Computed values

[PBEsol on HSE06 geometries] 2H-aluminum nitride, C at the N position (C_N), charge +1, spin 1, about C1 symmetry, nucleus: Al with 3 N at 1.84 to 1.87 Å and 1 C at 2.04 Å, 2.04 Å from the atom with the most spin (remark: the isotropic part lacks core polarization): isotropic ²⁷Al hyperfine coupling a = -4.57 MHz, axial ²⁷Al hyperfine coupling b (A∥ = a + 2b) = 5.56 MHz
[r2SCAN on HSE06 geometries] corundum (aluminum oxide), Cr at the Al position (Cr_Al), charge 0, spin 3/2, about C3 symmetry, nucleus: Al with 6 O at 1.85 to 1.97 Å, 3.49 Å from the atom with the most spin, mean of 3 alike (remark: the isotropic part lacks core polarization): isotropic ²⁷Al hyperfine coupling a = 1.88 MHz, axial ²⁷Al hyperfine coupling b (A∥ = a + 2b) = 0.56 MHz